DFT results

r2SCAN ΔSCF on r2SCAN+rVV10 geometries gives a C atom (in C2H5Ga; bonded to 3 H and C) of reacted GaEt3 (split into C2H5Ga (on N) and 2 × C2H5 (on Si)) on bare (0001) face of beta-Si₃N₄ (adsorbate coverage of 0.67 per nm²) (remark: not checked against measurements; the surface is metastable, as it has a lower form; other products may be lower) a BE(C 1s) − BE(C 1s of C bonded to 3 H and C in gaseous GaEt3) of 0.94 eV, an initial-state part of the C 1s shift (relative to C bonded to 3 H and C in gaseous GaEt3) of 2.68 eV and a final-state contribution to the C 1s core-level binding-energy shift relative to C bonded to 3 H and C in gas-phase GaEt3 of -1.74 eV. r2SCAN + defect scattering theory gives N at a vacancy of Ir near Ir on Al's site in IrAl in Pm3̄m (remark: not checked against measurements; spin-orbit coupling would change it) a Δρ0/c in the dilute limit of 118 μΩ cm per at.%. ωB97M-V/SMD//B3LYP-D4 gives the Si–N bond-breaking reaction with two HF in aqueous etching of SiCN, modeled by the Si(CH₃)(OH)₂-NHSiH₃ cluster (1 M pre-complexed etchant, +3 explicit H2O, associative route) (remark: this method missed its lab check) a G_rel of the reactant complex (RC) at 25 °C, with the infinitely separated reactants set to zero of 19.8 kJ mol⁻¹, a Gibbs free energy of the first transition state (Si-F bond formation) relative to the separated reactants at 25 °C of 38.9 kJ mol⁻¹, a free energy ΔG of the reaction intermediate referenced to infinitely separated reactants (adduct, 25 °C) of -0.4 kJ mol⁻¹, a ΔG(isolated reactants → transition state 2) for cleavage of the Si–N bond at 25 °C of 3.5 kJ mol⁻¹ and a Gibbs free energy change from the separated reactants to the product complex at 25 °C of -43.4 kJ mol⁻¹. r2SCAN gives an Ir dopant on an Y site in cubic yttrium oxide in Ia3̄ (at the 8a Wyckoff position with 6 O nearest neighbours, average distance 2.28 Å) (remark: this charge state isn't settled) an Ir–O nearest-neighbour bond length for charge -3 of 2.01 angstrom and a magnitude of the Ir displacement from its lattice site for defect charge -3 of 1.30 angstrom. TASK gives indium on the hafnium site near the interface of a-HfO₂ on a-InGa₃Zn₂O₈ (0.4 Å from interface 1 in a-HfO₂, coordinated by 6 O) (remark: one site in one model; one charge is only metastable; the same calculation in HSE06 missed its lab check) an ε(0/-1) − E_VBM, a-InGa₃Zn₂O₈ of 0.40 eV. ωB97M-V//ωB97X-D3(BJ) predicts that the gas-phase protolysis Ni(CH2CHCH2)Cp + CH3C(O)OH → Ni(CH3C(O)O)Cp + CH3CHCH2 (remark: this method missed its lab check on transition metals' reaction enthalpies) has an enthalpy change from reactants to products at 298 K of -54.6 kJ mol⁻¹, a ΔG_rxn (100 °C, 1 bar) of -68.5 kJ mol⁻¹, a ΔG_rxn (200 °C, 1 bar) of -71.6 kJ mol⁻¹, a ΔG_rxn (300 °C, 1 bar) of -74.4 kJ mol⁻¹ and a ΔG_rxn (400 °C, 1 bar) of -77.2 kJ mol⁻¹. r2SCAN on HSE06 geometries predicts that the C-C pair (C_O–C_O) in β-gallium oxide (charge +1, spin 1/2, on the O site with 3 Ga at a mean 1.91 Å and the O site with 3 Ga at a mean 1.91 Å, about Ci symmetry, nucleus: Ga with 5 O at 1.94 to 2.11 Å and 1 C at 2.13 Å, 2.13 Å from the atom with the most spin, mean of 2 alike) has a nuclear quadrupole coupling constant (NQCC) of gallium-69 of -7.96 MHz and a spin density integrated over the atom's Voronoi cell of 0.072 electrons. HSE06 predicts that a Rh dopant on a Ti site in antiferrodistortive strontium titanate (charge +1, spin 1, about C1 symmetry, nucleus: O with 1 Ti at 1.93 Å, 1 Rh at 1.99 Å and 2 Sr at 2.67 to 2.70 Å, 1.99 Å from the atom with the most spin) (remark: some of the distortion may be the host's own) has an isotropic part of the ¹⁷O hyperfine tensor of -0.19 MHz, an A_dip(¹⁷O) (A∥ = A_iso + 2A_dip) of -2.68 MHz, a quadrupolar coupling constant χ of oxygen-17 of -5.71 MHz, an EFG asymmetry parameter η of 0.14, a spin density integrated over the atom's Voronoi cell of 0.020 electrons and an integrated p spin density inside the atomic PAW sphere of 0.013 electrons.